Within DFT (PBEsol), a neutral missing Te atom (next to 1 Bi and 2 Sb) in a sheet of BiSbSeTe₂ (20 atoms per supercell) (remark: doubtful) is found to have a valence band maximum below the vacuum level of 4.71 eV. A Zn atom occupying a Ga lattice site (site 1 of 2) in InGa₂As₃ in P2₁ (on 1 of 8 sublattice sites) was studied in PBE+D3 (remark: doubtful: it includes the strain energy of another functional's geometry), where its energy of substitution equals 0.50 eV. Within PET-OMat-S (machine-learned potential), a (010) slab of TiSi in Cmmm (10.5 Å thick film) is found to have a surface energy γ of 1.03 J/m2. A (001) slab of stishovite (SiO₂) in P4₂/mnm (4.0 Å thick film) was studied in DFT (PBE), where its valence band maximum below the vacuum level equals 6.91 eV. Experimentally, SiO2 (amorphous) has an ionisation energy of 9.4 eV. Within WC, ordered Ge₀.₇₅Sn₀.₂₅ in P3m1 (remark: doubtful: it includes the strain energy of another functional's geometry) is found to have an enthalpy of formation of 0.06 eV per atom. The (100) surface of AlPO4 in I-4 (5.1 Å film) was studied in DFT (PBEsol), where its CBM depth below vacuum equals 2.73 eV. Within MACE-MPA-0 (machine-learned potential), the (010) surface of Ba2LaNbO6 in C2/m (9.1 Å film) is found to have a surface energy γ of 1.11 J/m2. Within PET-OMat-S (machine-learned potential), the (010) surface of orthorhombic MgSiN2 in Pna21 (12.9 Å film) is found to have a surface energy γ of 1.95 J/m2. Within DFT-LDA, As substituting for C (site 3 of 8) in 24R-SiC in R3m (12.5% As) (remark: doubtful) is found to have a net spin magnetic moment per cell of 0.105 μB and a maximum site-projected spin moment of 0.015 μB. Within PET-MAD-S 1.6 (machine-learned potential), Os₄Cd₃Si₃ in C2/m is found to have a Voigt–Reuss–Hill shear modulus of 75.06 GPa, a Young's modulus (Voigt–Reuss–Hill average) of 197.6 GPa, a Poisson's ratio from the Hill-averaged bulk and shear moduli of 0.316, a polycrystalline longitudinal sound velocity of 4.619 km s⁻¹, a transverse acoustic velocity vT in polycrystalline form of 2.394 km s⁻¹ and a Debye temperature from elastic constants of 323.5 K. Within DFT (PBE), the (100) surface of Cd5S2Se2Te in I-4m2 (8.6 Å film) (remark: doubtful: it includes the strain energy of another functional's geometry) is found to have a surface energy γ of 0.28 J/m2. A S atom occupying a N lattice site in TiNbN₂ in I4₁/amd (12.5% S doping) was studied in optB86b-vdW, where its D(E) averaged from about 0.4 eV below to about 0.4 eV above EF equals 0.450 states/eV per atom. ordered Sc₀.₅Ga₀.₅N in P3m1 was studied in r²SCAN+D3(BJ), where its elastic tensor component C33 equals 208.2 GPa, its elastic tensor component C44 equals 58.07 GPa, its Poisson's ratio from the Hill-averaged bulk and shear moduli equals 0.332, its polycrystalline longitudinal sound velocity equals 7.301 km s⁻¹, its transverse acoustic velocity vT in polycrystalline form equals 3.663 km s⁻¹ and its Debye temperature from elastic constants equals 523.5 K. Within DFT (PBE), a (111) slab of Cu (10.3 Å thick film) is found to have a D(E) averaged from about 0.2 eV below to about 0.2 eV above EF of 0.313 states/eV per atom. Within HSEsol, the (110) surface of NaI in Fm-3m (6.8 Å film) is found to have a valence band maximum below the vacuum level of 6.14 eV. In the lab, NaI (Fm-3m) shows an ionisation energy of 7.26 eV (photoelectric threshold). Within optB88-vdW, the (0001) surface of Nb3Te4 in P63/m (9.1 Å film) is found to have a workfunction of 4.68 eV.